With DFT (PBEsol), we obtain for In2MoWN6 (#146) a stiffness matrix element C13 of 106.5 GPa, a stiffness matrix element C33 of 220.3 GPa, a stiffness matrix element C44 of 50.25 GPa, a median energy of optical excitations of 3.532 eV, a ν (Hill average) of 0.329 and a longitudinal sound velocity vl (polycrystalline) of 5.693 km s⁻¹.

With DFT (PBEsol), we obtain for SrB2PtO6 (#148) a stiffness matrix element C13 of 92.98 GPa, a stiffness matrix element C33 of 133.2 GPa, a stiffness matrix element C44 of 43.67 GPa, a ν (Hill average) of 0.336, a longitudinal sound velocity vl (polycrystalline) of 5.699 km s⁻¹ and a speed of sound (shear waves, polycrystal) of 2.831 km s⁻¹.

With DFT (r2SCAN), we obtain for EuMgAl3 (I-4m2) a stiffness matrix element C13 of 31.47 GPa, a stiffness matrix element C33 of 119.3 GPa, a stiffness matrix element C44 of 49.60 GPa, a max. atomic spin moment ms of 6.501 Bohr magnetons, a ν (Hill average) of 0.197 and a longitudinal sound velocity vl (polycrystalline) of 5.395 km s⁻¹.

Calculations on Co2IrNi3Ga2 (#115) with DFT (LDA) yield a stiffness matrix element C13 of 211.0 GPa, a stiffness matrix element C33 of 303.5 GPa, a stiffness matrix element C44 of 129.8 GPa, a max. atomic spin moment ms of 1.345 Bohr magnetons, a magnetocrystalline anisotropy energy (MAE, easy axis positive) of -0.067 meV per atom and a magnetocrystalline anisotropy energy density (positive for an easy axis) of -0.954 MJ/m³.

With DFT (PBEsol), we obtain for UO3 (#191) a stiffness matrix element C13 of 38.16 GPa, a stiffness matrix element C33 of 562.0 GPa, a stiffness matrix element C44 of 34.50 GPa, a median energy of optical excitations of 3.146 eV and a ν (Hill average) of 0.415.

With DFT (r2SCAN), we obtain for Pt2RhCo4Ni (#123) a stiffness matrix element C13 of 163.8 GPa, a stiffness matrix element C33 of 307.9 GPa, a stiffness matrix element C44 of 124.7 GPa, a max. atomic spin moment ms of 2.138 Bohr magnetons, an orbital moment m_orb of the most strongly magnetic element of 0.097 Bohr magnetons and a ν (Hill average) of 0.301.

Calculations on Gd3Ag3Si2Ge (#189) with DFT (PBEsol) yield a stiffness matrix element C13 of 71.88 GPa, a stiffness matrix element C33 of 156.6 GPa, a stiffness matrix element C44 of 71.22 GPa, a max. atomic spin moment ms of 6.955 Bohr magnetons, a ν (Hill average) of 0.259 and a longitudinal sound velocity vl (polycrystalline) of 4.403 km s⁻¹.

Calculations on RbLiHgSe2 (#119) with DFT (r2SCAN) yield a stiffness matrix element C13 of 13.42 GPa, a stiffness matrix element C33 of 38.39 GPa, a stiffness matrix element C44 of 8.52 GPa, a ν (Hill average) of 0.281, a longitudinal sound velocity vl (polycrystalline) of 2.738 km s⁻¹ and a speed of sound (shear waves, polycrystal) of 1.512 km s⁻¹.

Calculations on Na2BeSnP2 (P3m1) with DFT (PBEsol) yield a stiffness matrix element C13 of 12.11 GPa, a stiffness matrix element C33 of 58.61 GPa, a stiffness matrix element C44 of 6.38 GPa and a ν (Hill average) of 0.289.

With DFT (LDA), we obtain for Co2FePd (#129) a stiffness matrix element C13 of 215.9 GPa, a stiffness matrix element C33 of 285.3 GPa, a stiffness matrix element C44 of 136.3 GPa, a max. atomic spin moment ms of 2.584 Bohr magnetons, an orbital moment m_orb of the most strongly magnetic element of 0.058 Bohr magnetons and a ν (Hill average) of 0.337.

With DFT (PBEsol), we obtain for MnCo2Ga3 (#123) a stiffness matrix element C13 of 152.9 GPa, a stiffness matrix element C33 of 191.1 GPa, a stiffness matrix element C44 of 120.5 GPa, a max. atomic spin moment ms of 2.325 Bohr magnetons, a magnetocrystalline anisotropy energy (MAE, easy axis positive) of 0.075 meV per atom and a magnetocrystalline anisotropy energy density (positive for an easy axis) of 1.013 MJ/m³.

Calculations on CaCoNiGe2 (#119) with DFT (r2SCAN) yield a stiffness matrix element C13 of 67.84 GPa, a stiffness matrix element C33 of 151.1 GPa, a stiffness matrix element C44 of 59.81 GPa, a max. atomic spin moment ms of 1.076 Bohr magnetons, an orbital moment m_orb of the most strongly magnetic element of 0.047 Bohr magnetons and a ν (Hill average) of 0.252.

With DFT (PBEsol), we obtain for Ta4CoW5 (#123) a stiffness matrix element C13 of 193.6 GPa, a stiffness matrix element C33 of 403.3 GPa, a stiffness matrix element C44 of 84.22 GPa, a max. atomic spin moment ms of 1.127 Bohr magnetons, a ν (Hill average) of 0.346 and a longitudinal sound velocity vl (polycrystalline) of 4.650 km s⁻¹.

With DFT (r2SCAN), we obtain for Ti2Co3Cu (#166) (remark: doubtful) a stiffness matrix element C13 of 86.71 GPa, a stiffness matrix element C33 of 250.2 GPa, a stiffness matrix element C44 of 34.74 GPa, a max. atomic spin moment ms of 1.604 Bohr magnetons, a ν (Hill average) of 0.328 and a longitudinal sound velocity vl (polycrystalline) of 5.834 km s⁻¹.

With DFT (PBEsol), we obtain for ReCoGe (#189) a stiffness matrix element C13 of 186.2 GPa, a stiffness matrix element C33 of 413.1 GPa, a stiffness matrix element C44 of 118.9 GPa, a max. atomic spin moment ms of 0.393 Bohr magnetons, a ν (Hill average) of 0.310 and a longitudinal sound velocity vl (polycrystalline) of 5.530 km s⁻¹.

Calculations on AlGaWO6 (#163) with DFT (PBEsol) yield a stiffness matrix element C13 of 127.2 GPa, a stiffness matrix element C33 of 298.4 GPa, a stiffness matrix element C44 of 106.9 GPa, a ν (Hill average) of 0.284, a longitudinal sound velocity vl (polycrystalline) of 7.055 km s⁻¹ and a speed of sound (shear waves, polycrystal) of 3.875 km s⁻¹.

With DFT (PBEsol), we obtain for TaAgGa2 (#123) a stiffness matrix element C13 of 116.6 GPa, a stiffness matrix element C33 of 215.3 GPa, a stiffness matrix element C44 of 61.19 GPa, a ν (Hill average) of 0.330, a longitudinal sound velocity vl (polycrystalline) of 4.513 km s⁻¹ and a speed of sound (shear waves, polycrystal) of 2.276 km s⁻¹.

Calculations on InGaTe2 (P3m1) with r2SCAN+D3(BJ) yield a stiffness matrix element C13 of 10.16 GPa, a stiffness matrix element C33 of 27.66 GPa, a stiffness matrix element C44 of 7.94 GPa and a ν (Hill average) of 0.261.

Calculations on LiTaTe2 (#194) with optB88-vdW yield a stiffness matrix element C13 of 32.87 GPa, a stiffness matrix element C33 of 82.46 GPa, a stiffness matrix element C44 of 33.00 GPa, a ν (Hill average) of 0.241, a longitudinal sound velocity vl (polycrystalline) of 3.602 km s⁻¹ and a speed of sound (shear waves, polycrystal) of 2.103 km s⁻¹.

With optB88-vdW, we obtain for NiAs-type IrSn (#194) a stiffness matrix element C13 of 127.3 GPa, a stiffness matrix element C33 of 259.8 GPa, a stiffness matrix element C44 of 95.59 GPa, a ν (Hill average) of 0.361, a longitudinal sound velocity vl (polycrystalline) of 4.168 km s⁻¹ and a speed of sound (shear waves, polycrystal) of 1.945 km s⁻¹.

Calculations on Y2CoPt (#123) with hybrid DFT (HSE06) yield a stiffness matrix element C13 of 52.05 GPa, a stiffness matrix element C33 of 157.9 GPa, a stiffness matrix element C44 of 40.91 GPa, a max. atomic spin moment ms of 1.661 Bohr magnetons, a ν (Hill average) of 0.281 and a longitudinal sound velocity vl (polycrystalline) of 4.176 km s⁻¹.

With rev-vdW-DF2, we obtain for 1T-TiSeS (P3m1) a stiffness matrix element C13 of 12.18 GPa, a stiffness matrix element C33 of 43.58 GPa, a stiffness matrix element C44 of 15.00 GPa and a ν (Hill average) of 0.215.

With DFT (PBEsol), we obtain for PbLaPSe (#160) a stiffness matrix element C13 of 39.91 GPa, a stiffness matrix element C33 of 81.41 GPa, a stiffness matrix element C44 of 39.41 GPa, a ν (Hill average) of 0.267, a longitudinal sound velocity vl (polycrystalline) of 3.749 km s⁻¹ and a speed of sound (shear waves, polycrystal) of 2.114 km s⁻¹.

With DFT (PBEsol), we obtain for Nb2Rh2TlSb (I-42d) a stiffness matrix element C13 of 129.6 GPa, a stiffness matrix element C33 of 250.7 GPa, a stiffness matrix element C44 of 62.88 GPa, a ν (Hill average) of 0.337, a longitudinal sound velocity vl (polycrystalline) of 4.953 km s⁻¹ and a speed of sound (shear waves, polycrystal) of 2.454 km s⁻¹.

With DFT (PBEsol), we obtain for Mg2CuAlS4 (#121) a stiffness matrix element C13 of 61.63 GPa, a stiffness matrix element C33 of 95.81 GPa, a stiffness matrix element C44 of 30.35 GPa, a ν (Hill average) of 0.351, a longitudinal sound velocity vl (polycrystalline) of 6.123 km s⁻¹ and a speed of sound (shear waves, polycrystal) of 2.934 km s⁻¹.

With DFT (r2SCAN), we obtain for LaCuCdAs2 (#156) a stiffness matrix element C13 of 33.97 GPa, a stiffness matrix element C33 of 80.13 GPa, a stiffness matrix element C44 of 8.80 GPa and a ν (Hill average) of 0.331.

With DFT (PBEsol), we obtain for Sn2BO3Br (#150) a stiffness matrix element C13 of 17.25 GPa, a stiffness matrix element C33 of 39.92 GPa, a stiffness matrix element C44 of 15.78 GPa, a ν (Hill average) of 0.301, a longitudinal sound velocity vl (polycrystalline) of 3.562 km s⁻¹ and a speed of sound (shear waves, polycrystal) of 1.900 km s⁻¹.

With DFT (PBEsol), we obtain for YTiPt2 (P4/mmm) (on the lattice of YHfPt2) a stiffness matrix element C13 of 89.47 GPa, a stiffness matrix element C33 of 171.6 GPa, a stiffness matrix element C44 of 23.82 GPa, a ν (Hill average) of 0.374, a longitudinal sound velocity vl (polycrystalline) of 3.545 km s⁻¹ and a speed of sound (shear waves, polycrystal) of 1.590 km s⁻¹.

Calculations on hcp Fe (#194) with DFT (PBEsol) yield a stiffness matrix element C13 of 167.6 GPa, a stiffness matrix element C33 of 667.9 GPa, a stiffness matrix element C44 of 186.8 GPa, a ν (Hill average) of 0.242, a longitudinal sound velocity vl (polycrystalline) of 7.935 km s⁻¹ and a speed of sound (shear waves, polycrystal) of 4.632 km s⁻¹. Experiment gives Fe (Im-3m) a longitudinal speed of sound of 5940 m/s (298 K). Experiment gives Fe (cubic) a transverse speed of sound of 3.23 km/s (0 K). Experiment gives Fe (α, bcc, Im-3m) a Poisson's ratio of 0.28.

Calculations on Lu2SiSe (#166) with DFT (r2SCAN) yield a stiffness matrix element C13 of 44.08 GPa, a stiffness matrix element C33 of 133.8 GPa, a stiffness matrix element C44 of 62.92 GPa, a ν (Hill average) of 0.219, a longitudinal sound velocity vl (polycrystalline) of 4.093 km s⁻¹ and a speed of sound (shear waves, polycrystal) of 2.456 km s⁻¹.

Calculations on MgCdTe2 (#115) with DFT (r2SCAN) yield a stiffness matrix element C13 of 33.58 GPa, a stiffness matrix element C33 of 49.38 GPa, a stiffness matrix element C44 of 19.58 GPa, a ν (Hill average) of 0.341, a longitudinal sound velocity vl (polycrystalline) of 3.498 km s⁻¹ and a speed of sound (shear waves, polycrystal) of 1.716 km s⁻¹.

With DFT (PBEsol), we obtain for RaSnCl6 (R-3) a stiffness matrix element C13 of 17.16 GPa, a stiffness matrix element C33 of 68.55 GPa, a stiffness matrix element C44 of 14.41 GPa, a ν (Hill average) of 0.278, a longitudinal sound velocity vl (polycrystalline) of 2.931 km s⁻¹ and a speed of sound (shear waves, polycrystal) of 1.625 km s⁻¹.